Computed values

1. RbCsIn2Se4 (P-6m2): DD-PBE0 theoretical bandgap energy 2.07 eV
2. SrPtAl2 (R3m): BEEF-vdW atomic volume 23.9 Å^3/atom